Calculated properties

| compound | space group | theory | volume [Å³ per atom] |
|---|---|---|---|
| Ta3NbN5 | Cm | MACE-MPA-0 (machine-learned potential) | 11.4 |